Simulation summary

rhombohedral BaBiO3 (space group R-3) was studied in r2SCAN (remark: doubtful: it includes the strain energy of another functional's geometry), where its ΔE relative to C2/m equals 0.82 meV atom⁻¹.